At the r2SCAN level, CsKBiO3 (C2/c, #15) shows an unsigned quadrupole coupling constant (QCC) of K of 1.91 MHz, a frequency of the uppermost K NQR line of 1.03 MHz, a Bi-site Vzz of -28.7 ×10²¹ V/m², an asymmetry parameter η of the Bi EFG tensor of 0.60, an unsigned quadrupole coupling constant (QCC) of Bi of 293 MHz and a frequency of the uppermost Bi NQR line of 47.4 MHz.

At the r2SCAN+rVV10 level, Rb4BiH (Cmcm, #63) shows an unsigned quadrupole coupling constant (QCC) of H of 0.0062 MHz and a frequency of the uppermost H NQR line of 0.0052 MHz.

At the r2SCAN level, Mg3Ni2PtIn3 (P-62m, #189) shows an unsigned quadrupole coupling constant (QCC) of Ni of 6.31 MHz, a frequency of the uppermost Ni NQR line of 3.15 MHz, an In-site Vzz of 4.68 ×10²¹ V/m², an asymmetry parameter η of the In EFG tensor of 0.33, an unsigned quadrupole coupling constant (QCC) of In of 87.4 MHz and a frequency of the uppermost In NQR line of 14.4 MHz.

According to r2SCAN, HfTaN (P3m1, #156) has an unsigned quadrupole coupling constant (QCC) of Ta of 752 MHz, a frequency of the uppermost Ta NQR line of 161 MHz, a N-site Vzz of -0.43 ×10²¹ V/m², an asymmetry parameter η of the N EFG tensor of 0.00, an unsigned quadrupole coupling constant (QCC) of N of 0.214 MHz and a frequency of the uppermost N NQR line of 0.161 MHz.

According to r2SCAN, LiInP2O7 (P21) has an unsigned quadrupole coupling constant (QCC) of In of 55.5 MHz and a frequency of the uppermost In NQR line of 8.87 MHz.

At the r2SCAN level, RbVO2(HPO4) (Pbca, #61) shows an unsigned quadrupole coupling constant (QCC) of V of 7.51 MHz, a frequency of the uppermost V NQR line of 1.58 MHz, a H-site Vzz of 2.27 ×10²¹ V/m², an asymmetry parameter η of the H EFG tensor of 0.12, an unsigned quadrupole coupling constant (QCC) of H of 0.157 MHz and a frequency of the uppermost H NQR line of 0.123 MHz.

At the r2SCAN level, BaPdAgGe2 (I-4m2, #119) shows an unsigned quadrupole coupling constant (QCC) of Ge of 28.8 MHz and a frequency of the uppermost Ge NQR line of 4.77 MHz.

At the r2SCAN level, CNGS (calcium niobium gallium silicate) shows an unsigned quadrupole coupling constant (QCC) of Ga of 20.3 MHz, a frequency of the uppermost Ga NQR line of 10.2 MHz, a Nb-site Vzz of -5.30 ×10²¹ V/m², an asymmetry parameter η of the Nb EFG tensor of 0.00, an unsigned quadrupole coupling constant (QCC) of Nb of 41.0 MHz and a frequency of the uppermost Nb NQR line of 6.83 MHz.